When H-terminated Si0.5Ge0.5(100)-(2×1) (one H per dimer atom) after adsorption of 13.1 O atoms/nm² (1.23 nm² cell) is calculated with r²SCAN+rVV10 (remark: a rebuilt layer, which a real surface needn't reach; from a provisional projection; one random arrangement of the alloy), the average ICOHP of intact back bonds to Ge and Si before modification, for surface Si that bonds to 2 added O is -5.44 eV and the mean ICOHP of the unbroken Si–Ge and Si–Si backbonds after surface modification (surface Si bound to 2 of the added O atoms) is -5.55 eV.